Simulation summary

AlP (F-43m) with Sn on 3.12% of the Al sites (7.6×10²⁰ cm⁻³), periodic array of neutral dopants, at the undoped r2SCAN lattice, no spin-orbit coupling
functional: TASK on r²SCAN geometries
remark: the same calculation in HSE06 missed its lab check
computed shift in bandgap energy from the undoped to the doped crystal (host-like band edges): -0.045 eV

GaAlAs2 (P-4m2) with Zn on 6.25% of the Ga sites (6.8×10²⁰ cm⁻³), ordered alloy, periodic array of neutral dopants, at the undoped r2SCAN lattice, no spin-orbit coupling
functional: LAK on r²SCAN geometries
remark: the same calculation in HSE06 missed its lab check
computed shift in bandgap energy from the undoped to the doped crystal (host-like band edges): -0.023 eV

MgZnO$_2$ in space group Pmc2₁ with 3.12% Ge substitution on the Mg sublattice, 6.6×10²⁰ cm⁻³, periodically doped ordered alloy, neutral impurities, r2SCAN cell parameters from before doping, excluding SOC
functional: TASK on r²SCAN geometries
remark: not checked against measurements; other states lie between the host-like edges
computed shift in bandgap energy from the undoped to the doped crystal (host-like band edges): 0.177 eV

CdTe (F-43m) with As on 3.12% of the Te sites (4.5×10²⁰ cm⁻³), periodic array of neutral dopants, at the undoped r2SCAN+rVV10 lattice, no spin-orbit coupling
functional: LAK on r²SCAN geometries
remark: the same calculation in HSE06 missed its lab check
computed shift in bandgap energy from the undoped to the doped crystal (host-like band edges): -0.059 eV

heavily Al-doped Si$_3$Ge (P-4m2) with 0.521% substitution on the Si sublattice (1.9×10²⁰ cm⁻³), ordered alloy, periodic neutral dopants, site beside 2 Si and 2 Ge, undoped r2SCAN lattice, site symmetry mm2, no SOC
functional: TASK on r²SCAN geometries
remark: the same calculation in HSE06 missed its lab check; another form is close in energy, and other methods may prefer it
computed shift in bandgap energy from the undoped to the doped crystal (host-like band edges): -0.031 eV

c-SrTiO$_3$:Sb (Pm-3m) with Sb_Ti on 6.25% of Ti sites, 1.0×10²¹ cm⁻³, neutral dopants in a periodic supercell, undoped r2SCAN lattice parameters, without SOC
functional: HSE06 on r²SCAN geometries
remark: this method missed its lab check; forms that distort the whole host were lower
computed shift in bandgap energy from the undoped to the doped crystal (host-like band edges): 0.164 eV

4H polytype of SiC (P6₃mc) with sulfur substituted for 6.25% of its silicon atoms (3.0×10²¹ dopants per cm³), periodically repeated neutral dopants, k site coordinated by 4 C, r2SCAN lattice constants of the pristine host, site symmetry m, no SOC
functional: TASK on r²SCAN geometries
remark: not checked against measurements; other states lie between the host-like edges
computed shift in bandgap energy from the undoped to the doped crystal (host-like band edges): -0.089 eV

c-SrTiO$_3$:Sn (Pm-3m) with Sn_Ti on 12.5% of Ti sites, 2.1×10²¹ cm⁻³, neutral dopants in a periodic supercell, undoped r2SCAN lattice parameters, without SOC
functional: LAK on r²SCAN geometries
remark: the same calculation in HSE06 missed its lab check; forms that distort the whole host were lower
computed shift in bandgap energy from the undoped to the doped crystal (host-like band edges): 0.118 eV

GaN (P63mc) with Y on 1.39% of the Ga sites (6.1×10²⁰ cm⁻³), periodic array of neutral dopants, at the undoped r2SCAN lattice, no spin-orbit coupling
functional: LAK on r²SCAN geometries
remark: the same calculation in HSE06 missed its lab check
computed shift in bandgap energy from the undoped to the doped crystal (host-like band edges): 0.046 eV

F-43m GaAs with [Sc_Ga] = 1.4×10²¹ cm⁻³ (6.25% of Ga sites), neutral dopants in a periodic supercell, undoped r2SCAN lattice parameters, without SOC
functional: HSE06 on r²SCAN geometries
remark: this method missed its lab check
computed shift in bandgap energy from the undoped to the doped crystal (host-like band edges): 0.291 eV

Ge-doped InSb (F-43m, 9.0×10²⁰ cm⁻³, 6.25% of Sb sites substituted), neutral dopant repeated periodically, cell clamped at the dopant-free r2SCAN+rVV10 lattice, SO coupling ignored
functional: TASK on r²SCAN geometries
remark: the same calculation in HSE06 missed its lab check
computed shift in bandgap energy from the undoped to the doped crystal (host-like band edges): -0.060 eV

R3m InGaZnO$_4$ with Sr substituted for 6.25% of the Zn atoms (7.7×10²⁰ cm⁻³), ordered uncharged dopants of point symmetry m, crystal with separate gallium and zinc layers, r2SCAN-optimized lattice of the undoped material, spin-orbit effects ignored
functional: LAK on r²SCAN geometries
remark: the same calculation in HSE06 missed its lab check
computed shift in bandgap energy from the undoped to the doped crystal (host-like band edges): 0.085 eV

MgZnO2 (Pmc21) with In on 6.25% of the Zn sites (1.3×10²¹ cm⁻³), ordered alloy, periodic array of neutral dopants, at the undoped r2SCAN lattice, no spin-orbit coupling
functional: r2SCAN
remark: the same calculation in HSE06 missed its lab check
computed shift in bandgap energy from the undoped to the doped crystal (host-like band edges): -0.190 eV

2H-WS$_2$ (P63/mmc) with a substitutional F_S density of 3.7×10²⁰ cm⁻³ (1% of the S sublattice), bulk vdW solid, neutral dopant array, undoped-host lattice parameters from r2SCAN+rVV10, site point group m, SOC off
functional: LAK on r²SCAN+rVV10 geometries
remark: not checked against measurements; another form is close in energy, and other methods may prefer it; other states lie between the host-like edges
computed shift in bandgap energy from the undoped to the doped crystal (host-like band edges): -0.015 eV

2H-WSe2 (P63/mmc) with F on 1% of the Se sites (3.2×10²⁰ cm⁻³), bulk layered crystal, periodic array of neutral dopants, at the undoped r2SCAN+rVV10 lattice, site symmetry m, no spin-orbit coupling
functional: r²SCAN on r²SCAN+rVV10 geometries
remark: not checked against measurements; another form is close in energy, and other methods may prefer it; other states lie between the host-like edges
computed shift in bandgap energy from the undoped to the doped crystal (host-like band edges): 0.003 eV

Ce-doped Zn$_2$SnO$_4$ (P$_{4122}$) with 6.25% of the Sn sites substituted (7.7×10²⁰ cm⁻³), neutral dopants in a periodic supercell, undoped r2SCAN lattice parameters, without SOC
functional: TASK on r²SCAN geometries
remark: the same calculation in HSE06 missed its lab check; other states lie between the host-like edges
computed shift in bandgap energy from the undoped to the doped crystal (host-like band edges): 0.096 eV